DFT results

[HSE06] AgCa2BaF8 in P-1, #2: theoretical band gap = 3.00 eV
[r2SCAN+U] Ce3LaO4 in Pm-3m, #221: theoretical band gap = 0.00 eV
[HSE06] RuTa2P6O21 in P21/c, #14: theoretical band gap = 1.30 eV
[HSE06] CdHgMg2S4 in I-42m, #121: theoretical band gap = 2.58 eV
[HSE06] NpCoRbS3 in P21/m, #11: theoretical band gap = 0.83 eV
[HSE06] FeKCs2F6 double perovskite: theoretical band gap = 5.32 eV
[HSE06] PbK2F6 in P-3m1, #164: theoretical band gap = 5.52 eV
[r²SCAN] BaAl2O4 in P212121: theoretical band gap = 4.69 eV; vs expt.: BaAl2O4 (P63): band gap = 5.8 eV (approximate)
[HSE06] Mg2Ba2As2O in C2/m, #12: theoretical band gap = 1.89 eV
[r2SCAN+rVV10] C15H15BrN4 in P21/m, #11: theoretical band gap = 2.99 eV
[HSE06] ZnMn2GeO6 in R3: theoretical band gap = 1.88 eV
[HSE06] Cu3P4O14 in P21/c, #14: theoretical band gap = 0.26 eV
[HSE06] SnLa4As2Se in P2/m, #10: theoretical band gap = 0.00 eV
[HSE06] Pu3Na4SbS8 in R-3m, #166: theoretical band gap = 2.28 eV
[HSE06] Mo3InSe3 in P63/m, #176: theoretical band gap = 0.00 eV; vs expt.: band gap = 0 eV (a metal, no gap)
[HSE06] olivine ZnEr2S4 (remark: 4f levels left out): theoretical band gap = 3.35 eV
[HSE06] PtPd2Rh2 in Cmcm, #63: theoretical band gap = 0.00 eV
[HSE06] Na2Cu2Zr3S8 in C2/m: theoretical band gap = 1.59 eV
[HSE06] MnGeO4 in I41md, #109: theoretical band gap = 2.55 eV
[r²SCAN] AlGa6La in P4/mmm, #123: theoretical band gap = 0.00 eV
[r2SCAN+rVV10] NpBiRb2Se4 in P2/m, #10: theoretical band gap = 1.04 eV
[HSE06] CuBiLi4O6 in C2, #5: theoretical band gap = 2.92 eV
[r²SCAN] PdPr2RaO5 in P4/mbm, #127 (remark: 4f levels left out): theoretical band gap = 2.64 eV
[HSE06] Cs2UOI5 in I4mm: theoretical band gap = 2.76 eV
[r²SCAN] BiZnPt5 in P4/mmm, #123: theoretical band gap = 0.00 eV
[HSE06] PdBa6Sb2N in P21/c, #14: theoretical band gap = 0.00 eV
[HSE06] VScO3 in R-3, #148: theoretical band gap = 2.70 eV
[r²SCAN] YCa2 in Cmcm, #63: theoretical band gap = 0.00 eV
[HSE06] MoSrTlF6 in P-31c, #163: theoretical band gap = 3.99 eV
[r²SCAN] Cu2InSeS2 in Cc: theoretical band gap = 0.00 eV
[r²SCAN] Li4Y5Tl4 in I4/m: theoretical band gap = 0.00 eV
[r²SCAN] AlPt4Mg2Si3 in P-4m2, #115: theoretical band gap = 0.00 eV